amorphous In-Ga-Zn oxide (In:Ga:Zn = 1:3:2), hydroxyl's H at interstitial H (charge +1) | DFT (r2SCAN) (remark: such values missed their lab check, which had only other elements; a learned potential made the glass; some sites include a lasting rearrangement of the glass) | size of the quadrupole coupling C_Q of ²H (mean over the 3 sites where its O is bonded to 1 Ga and 2 Zn): 0.200 MHz | size of the quadrupole coupling C_Q of ²H (mean over the 6 sites where its O is bonded to 1 In and 1 Ga): 0.242 MHz | size of the quadrupole coupling C_Q of ²H (mean over the 4 sites where its O is bonded to 1 In, 1 Ga and 1 Zn): 0.260 MHz | size of the quadrupole coupling C_Q of ²H (mean over the 3 sites where its O is bonded to 1 In and 1 Zn): 0.246 MHz | size of the quadrupole coupling C_Q of ²H (mean over the 5 sites where its O is bonded to 1 In and 2 Zn): 0.255 MHz
amorphous indium gallium zinc oxide with an atomic ratio of In:Ga:Zn = 5:1:6, hydroxyl's H at interstitial H (charge -1; with two electrons trapped on metals) | DFT (r2SCAN) (remark: such values missed their lab check, which had only other elements; a learned potential made the glass; most sites may ionize in a larger cell; some sites aren't minima in HSE06; most sites include a lasting rearrangement of the glass; most sites are probably less stable than at charge +1) | size of the quadrupole coupling C_Q of ²H (mean over the 8 sites where its O is bonded to 1 In and 1 Zn): 0.247 MHz | size of the quadrupole coupling C_Q of ²H (mean over the 7 sites where its O is bonded to 1 In and 2 Zn): 0.249 MHz